DFT results

hybrid DFT (HSE06) gives the (100) facet of Cd2MgS2Se (Imm2) (6.2 Å thick) a calculated band gap Eg of 2.95 eV. DFT (r2SCAN) gives a thin (010)-oriented layer of Nb3Ru intermetallic (~9 Å thick ({110} of the parent cubic lattice), outermost Nb replaced by Ta) a vacuum work function of 4.64 eV. PET-OMat-S (machine-learned potential) gives cobalt nickel silicide (Co3Ni2Si5) (P4/mmm) a single-crystal elastic constant C44 of 58.36 GPa and a Poisson's ratio from the Hill-averaged bulk and shear moduli of 0.426. hybrid DFT (HSE06) predicts that substitutional In on the Zn site (next to 4 Te) in ordered ZnS0.2Te0.8 (Cm) (1/25 substitution) (remark: doubtful: it includes the strain energy of another functional's geometry) has a ΔE_sub of 1.78 eV. hybrid DFT (HSE06) predicts that CHf2N (P4/nmm) has a density of states within about 0.2 eV of the Fermi energy of 0.150 states/eV per atom. r2SCAN+SOC predicts that a neutral Si antisite on the Ge site (next to 2 Si and 2 Sn) in ordered Sn0.1Ge0.2Si0.7 (Imm2) (simulation box of 50 atoms) has a calculated largest gap near EF of 0.320 eV and a calculated energy gap between occupied and unoccupied states of 0.320 eV. DFT (PBEsol) predicts that Nb14WZn intermetallic (P4/mmm) has a density of states within about 0.4 eV of the Fermi energy of 1.046 states/eV per atom. DFT-LDA gives a (010) film of KLi2Sb (about 14 Å thick (on the ordered crystal's own axes), with In for the outermost Li) an ionization potential of 4.21 eV.